First-principles data

Task: estimate the PBEsol+D3(BJ) result for orthorhombic ZnNa<sub>2</sub>O<sub>2</sub> in Ibam (remark: doubtful).
Answer: hole mass (harmonic mean over directions) 1.323 m_e

Q: What does PET-MAD-S 1.6 (machine-learned potential) give for tetragonal Pb<sub>4</sub>CsAs<sub>3</sub> in P4/mmm (remark: doubtful: it relaxed to a cell whose proportions differ from the given one's by over 8%)?
A: The formation energy is -0.12 eV per atom.